| compound | space group | case | theory | remark | result |
|---|---|---|---|---|---|
| PtSbTe | P213 | - | r²SCAN+rVV10 | - | bulk modulus 105 GPa |
| CaAgGe | P-62m | - | DFT-r2SCAN | - | net spin moment 0.00 μ_B/atom |
| AgCdGaSe3 | I-42d | - | DFT-HSE06 | - | cell volume per atom 26.4 Å³/atom |
| ordered BeGe0.5Si0.5N2 | I-4 | As dopant on a Si site | r²SCAN, against HSE06's band edges | - | donor transition level below the conduction band minimum 0.75 eV; depth of the defect's deepest level from the nearer band edge 0.75 eV |
| MoFe14Co | Cmmm | - | DFT-r2SCAN | - | E_f 0.02 eV per atom |
| CdInSbTe | Pmn21 | - | DFT-r2SCAN | - | net spin moment 0.00 μ_B/atom |
| ScCrO3 | R-3 | - | DFT-HSE06 | - | theoretical energy gap 4.78 eV |
| Ag2HgSiSe3S | Pmn21 | - | r²SCAN+rVV10 | - | cell volume per atom 24.4 Å³/atom |
| RbPbCl3 | Pnma | - | DFT-HSE06 | - | theoretical energy gap 4.14 eV |
| Ba4AgAuO6 | Cmcm | - | DFT-r2SCAN | - | shear modulus G 36 GPa; elastic modulus (E) 93 GPa |
| Ti3NiAl2C | Fd-3m | - | DFT-r2SCAN | - | E_f -0.75 eV per atom |
| Sc5Bi4Se | I4/mmm | - | r²SCAN+rVV10 | - | theoretical energy gap 0.00 eV |
| La6BiO12 | R-3 | - | DFT-r2SCAN | - | E_f -3.12 eV per atom |
| HgIn2Se3 | Pmma | - | DFT-r2SCAN | - | high-frequency dielectric constant ε_∞ (r2SCAN) 8.61 |
| BiMg2O2(AsO4) | Cmcm | (010)-oriented surface | the study of adsorption in HSE06+D4 (starting from r²SCAN's structures) | - | adsorption energy E_ads of OH calculated using HSE06 with the D4 dispersion correction 1.28 eV |
| MgTeO4 | P21/c | - | DFT-r2SCAN | - | calculated density 5.36 g/cm³; formation energy with respect to competing phases -53 meV per atom; cohesion energy 4.33 eV per atom |
| cubic Co3O4(111) | - | - | DFT-r2SCAN | may be polar | surface energy γ 2.04 J/m2 |
| BaAg2BiSb(112) | P4/nmm | - | RPBE | relaxed again to a volume 8% larger than its try's | E_ads(H) from RPBE 0.26 eV; E_ads(S) from RPBE -0.39 eV; difference in energy of adsorption (H minus S) at the GGA-RPBE level 0.66 eV |
| Li2Mg2Ag5(109) | I4/mmm | - | DFT-r2SCAN | - | surface energy γ 0.84 J/m2 |
| NaSn3P3 | Pmc21 | - | DFT-r2SCAN | - | calculated density 4.16 g/cm³; formation energy with respect to competing phases 3 meV per atom; cohesion energy 3.21 eV per atom |
| Ca3AlAs3 | Pnma | - | DFT-r2SCAN | - | cell volume per atom 24.5 Å³/atom |
| BiSc3S6 | P21/m | Si on Bi's site | the study of a defect in HSE06 (with r²SCAN's lattice and size correction) | - | E_C − E_D (HSE06) 1.38 eV; acceptor transition level of the defect above the valence band maximum (HSE06) 1.03 eV; ionisation energy of the defect's deepest level with respect to the nearer band edge (HSE06) 1.03 eV |
| Mg2Al2O5 | Ima2 | - | DFT-HSE06 | - | theoretical energy gap 5.11 eV |
| ordered Mg0.5Hg0.5Te | I-42d | - | DFT-r2SCAN | - | E_f -0.62 eV per atom |
| Sc6AsSe5 | C2/m | (131) surface | DFT-r2SCAN | - | surface energy γ 0.55 J/m2 |
| MoPt3Si4 | Pnma | - | DFT-PBEsol | - | bulk modulus 210 GPa |
| monoclinic Cu2SiS3(021) | - | - | DFT-r2SCAN | may be polar | surface energy γ 0.53 J/m2 |
| Ti6GaSb | Pm-3 | - | DFT-r2SCAN | - | cell volume per atom 17.0 Å³/atom |
| chalcopyrite AgGaTe2 | - | - | the study of doping limits (r²SCAN+rVV10, against HSE06's band edges) | - | E_C − E_F at the n-type doping limit 0.525 eV; p-type doping limit above the VBM -0.29 eV |
| TlCu2TaS4 | Ama2 | - | DFT-r2SCAN | - | energy of the next band above the CBM at the same k-point, relative to the CBM 0.51 eV; minimum energy spacing between the highest and second-highest valence bands near the band edge 0.02 eV; smallest principal effective mass of holes 0.68 m₀; hole effective mass in the heaviest direction 6.77 m₀; magnitude of the exchange splitting of the valence band edge 0.00 eV; splitting between the top two valence bands at the VBM 0.52 eV |
| Sc2OsPb | P4/mmm | - | DFT-r2SCAN | - | calculated density 9.75 g/cm³; cohesion energy 5.27 eV per atom; N(E_F) 0.25 per eV per atom |
| Sc2RuZn3(10-11) | R-3m | - | DFT-r2SCAN | - | r2SCAN E_ads(N2, molecular) -2.14 eV |